{"compound": "otherwise hydrogen-saturated 2×1 silicon (001) surface", "system": "band of the Si-C stretch of CH bonded to C and Si (mixed with the motion of the slab's own bonds; 2 modes per cell) at the reacting site after the step C2H2(g) → C2H2* (at the two atoms of one dimer (bare Si and bare Si)), 2.4 nm² cell", "method": "r²SCAN+rVV10", "remark": "the product may have lower forms", "harmonic wavenumber (intensity-weighted mean) [cm-1]": 712, "harmonic wavenumber with D in place of H [cm-1]": 635}
{"compound": "hydroxylated α-cristobalite SiO₂(101) (single silanols, 4.9 OH/nm²)", "system": "band of the Si-O stretch of OH bonded to Si (mixed with the motion of the slab's own bonds; one mode per cell) at the reacting site after the step O-H* + InMe3 → O-InMe2* + CH4, 1.6 nm² cell", "method": "r²SCAN+rVV10", "remark": "such values missed their lab check in r2SCAN+rVV10; the product may have lower forms", "harmonic wavenumber [cm-1]": 926, "harmonic wavenumber with D in place of H [cm-1]": 928}
{"compound": "(1̄11) facet of monoclinic HfO₂ hydroxylated to 2.3 terminal and 2.3 bridging OH sites per nm²", "system": "band of the skeletal bend at C bonded to Mo and O (mixed with the skeletal bend at Mo bonded to five C and O; skeletal bend at O bonded to C and Hf; the 3rd highest in wavenumber of 3 such; 4 modes per cell) at the reacting site after the step Mo(CO)6 → Mo(CO)5* + CO, 1.3 nm² cell", "method": "rev-vdW-DF2", "remark": "such values missed their lab check in r2SCAN+rVV10; the product may have lower forms", "harmonic wavenumber (intensity-weighted mean) [cm-1]": 375}
{"compound": "hydroxylated α-Al2O3(0001), with 15.3 bridging OH per nm²", "system": "band of the antisymmetric Hf-Cl stretch of Cl bonded to Hf (one mode per cell) at the reacting site before the step O-H* + O-HfCl3* → (O)2HfCl2* + HCl (earlier: HfCl4 binds at O-H and loses Cl as HCl), 1.4 nm² cell", "method": "PBEsol", "remark": "such values missed their lab check in r2SCAN+rVV10; less sure, as it couples to atoms that were held", "harmonic wavenumber [cm-1]": 302}
{"compound": "hydroxylated monoclinic ZrO₂(1̄11) with terminal OH, bridging OH and H₂O densities of 2.3, 2.3 and 2.3 nm⁻² respectively", "system": "band of the O-H stretch of OH bonded to Zr (3 modes per cell), 1.3 nm² cell", "method": "rev-vdW-DF2", "remark": "such values missed their lab check in r2SCAN+rVV10", "harmonic wavenumber (intensity-weighted mean) [cm-1]": 3666}
{"compound": "Si₃N₄ (amorphous, surface NH₂: 4.3 nm⁻², surface NH: 4.3 nm⁻²)", "system": "band of the N-H stretch of NH bonded to two Si (2 modes per cell), 1.2 nm² cell", "method": "rev-vdW-DF2", "remark": "such values missed their lab check in r2SCAN+rVV10; one small patch, and a learned potential made the glass", "harmonic wavenumber (intensity-weighted mean) [cm-1]": 3443}
{"compound": "4H-SiC", "space_group": "No. 186", "system": "aluminum-carbon pair (Al_Si–Cᵢ), 4H polytype, charge +1, Cs symmetry, local vibrational mode: the only one, mainly a stretch of C-C", "method": "PBEsol at r²SCAN's lattice", "harmonic wavenumber [cm-1]": 1789}
{"compound": "Ge(100)-(2×1):H,OH (one of each per dimer, OH at the same end of every dimer in a row)", "system": "band of the torsion of OH bonded to Ge (2 modes per cell), 1.3 nm² cell", "method": "rev-vdW-DF2", "harmonic wavenumber (intensity-weighted mean) [cm-1]": 280}